Simulation summary

compound, space group, functional, result
Au₄ZnIn₂Sn₃, No. 156, r2SCAN, D(E_F) with spin-orbit interaction 0.34 per eV per atom
MoPt₁₂Al₃, No. 123, r2SCAN, magnetic polarization J 0.036 T; spin polarization at the Fermi level 9 %
CaMg₁₄FeO₁₆, No. 123, r²SCAN+U, magnetic moment 0.00 μ_B/atom
Cs₃WF₇, No. 127, r²SCAN+U, E_f -2.96 eV/atom
C14H11ClN2O4S, P21, r²SCAN+rVV10 shifted to the HSE06 gap, direct optical absorption onset E_onset at 1 μm⁻¹ 4.40 eV; calculated energy difference ΔE (absorption onset minus band gap) 0.02 eV; direct optical absorption onset E_onset at 10 μm⁻¹ 4.73 eV; direct contribution to the absorption coefficient at 589 nm 0.00 per μm; theoretical maximum power conversion efficiency of a 0.5 μm thick solar cell from direct absorption 0.0 %
CsKCdCl₄, No. 11, r²SCAN+rVV10, average partial charge on cesium by Bader partitioning 0.88 e; average partial charge on potassium by Bader partitioning 0.87 e; average partial charge on cadmium by Bader partitioning 1.12 e; average partial charge on chlorine by Bader partitioning -0.72 e
Rh₆Ga₂B, No. 225, r2SCAN, 2p orbital population per B atom (occupied states) 2.3; DOS-weighted average of E − E_F over occupied B 2p states -5.20 eV
alpha-ZrNI, -, r²SCAN+rVV10 shifted to the HSE06 gap, static refractive index n(0) 2.44; ε_∞ 5.96; real refractive index (589 nm) 2.61; static electronic birefringence 0.279; birefringence value (Δn) at λ = 589 nm 0.381; direct optical absorption onset E_onset at 1 μm⁻¹ 2.41 eV
BaYPd₄In₂, No. 187, r2SCAN, minimum Pd–In interatomic distance 2.73 angstrom; minimum Y–Pd interatomic distance 2.82 angstrom; minimum Ba–Pd interatomic distance 3.42 angstrom
Ni₂B, No. 225, r2SCAN, ⟨V_Bader⟩(Ni) 10.2 Å^3; ⟨V_Bader⟩(B) 7.5 Å^3
Mg₂Nb₂O₇, No. 2, r2SCAN, C11 179 GPa; C12 48.1 GPa; C13 52.4 GPa; C22 154 GPa; C23 46.2 GPa; C33 153 GPa
AgAl3, P-1, r2SCAN, 4d orbital population per Ag atom (occupied states) 9.7; DOS-weighted average of E − E_F over occupied Ag 4d states -6.02 eV; 3p orbital population per Al atom (occupied states) 2.2; DOS-weighted average of E − E_F over occupied Al 3p states -4.47 eV
YFe₂Ga₃, No. 63, r2SCAN, EFG V_zz (Y) -6.57 ×10²¹ V/m²; EFG asymmetry parameter η at the Y site 0.21; EFG V_zz (Fe) -5.12 ×10²¹ V/m²; EFG asymmetry parameter η at the Fe site 0.40
ScHf₄In₅, No. 123, r2SCAN, Sc local moment 0.46 μ_B
Ca₂Rh₄ZnGa₃, No. 115, r2SCAN, worst-axis resistivity scaling figure of merit ρ_0 × λ 29.9 ×10⁻¹⁶ Ω m²
CuH3IO6·H2O, P212121, r²SCAN+rVV10, a-axis electron effective mass 4.2 m0; electron mass parallel to the c-axis 15 m0
C₁₆H₁₈CuN₄O₁₂, No. 2, r²SCAN+rVV10, E above hull 159 meV per atom; cohesive energy 4.94 eV/atom; volumetric mass density 1.95 g/cm^3
SrPdPtSn₂, No. 119, r2SCAN, hyperbolic spectral bandwidth Δ(ħω) 0.00 eV; average imaginary part of the interband relative permittivity (800–2500 nm) 20
Zr₂Ni₂InBi, No. 122, r2SCAN, absolute value of eQV_zz/h at the nickel nucleus 12.9 MHz; highest NQR transition frequency for Ni 7.35 MHz; EFG V_zz (In) -1.46 ×10²¹ V/m²; EFG asymmetry parameter η at the In site 0.00; absolute value of eQV_zz/h at the indium nucleus 27.2 MHz; highest NQR transition frequency for In 4.53 MHz
Tl2HfW3O12, R-3m, r²SCAN shifted to the HSE06 gap, "n(E ⊥ c) at 589 nm 2.33; n (E ∥ c, λ = 589 nm) 2.37"
PoSeS, No. 11, r²SCAN+rVV10 shifted to the HSE06 gap, calculated energy difference ΔE (absorption onset minus band gap) 0.48 eV; direct optical absorption onset E_onset at 10 μm⁻¹ 1.89 eV; direct contribution to the absorption coefficient at 589 nm 17 per μm; theoretical maximum power conversion efficiency of a 0.5 μm thick solar cell from direct absorption 20.8 %
Ba4Ga4SnSe12, P-421c, r²SCAN+rVV10, minimum Ga–Se interatomic distance 2.36 angstrom; minimum Sn–Se interatomic distance 2.54 angstrom; minimum Ba–Se interatomic distance 3.28 angstrom
MgAlSi, No. 62, r2SCAN, C44 30.4 GPa; C55 48.4 GPa; C66 45.4 GPa
Na₂CuMgBr₅, No. 36, r²SCAN+rVV10, energy spacing of the two uppermost valence bands 0.00 eV